First-principles data

NpCa3Na2O6 (No. 12)
functional: r²SCAN
VB1–VB2 splitting in the spin channel of the VBM: 0.00 eV

NbCoSr3O7 (No. 8)
functional: r²SCAN+U
VB1–VB2 splitting in the spin channel of the VBM: 0.52 eV